compound  case  functional  remark  result
amorphous HfO₂ bearing 6.7 OH groups per square nanometer  Hf atom (bonded to 4 F, and to 3 O of the surface) of intact adsorbed HfF4, coverage 0.84 per nm²  HSE06 ΔSCF on r2SCAN+rVV10 geometries  its lab check passed, but had no case like this; one small patch, and a learned potential made the glass; less sure for a transition metal in a compound  E_B(Hf 4f7/2) − E_B(substrate Hf 4f7/2) 1.51 eV
α-cristobalite SiO2(101) with 4.9 single silanols per nm²  Hf atom (in C10H25HfN2O; bonded to O and 2 N, and to 2 O of the surface) of the adsorbed product of the step O-Hf(NEtMe)3* + tBuOH → O-Hf(NEtMe)2(OtBu)* + HNEtMe (earlier: Hf(NEtMe)4 binds at O-H and loses NEtMe as HNEtMe), coverage 0.61 per nm²  HSE06 ΔSCF on r2SCAN+rVV10 geometries  not checked against measurements; the product may have lower forms; less sure for a transition metal in a compound  Hf 4f7/2 XPS chemical shift vs. Hf bonded to 4 N in TEMAHf vapor 1.00 eV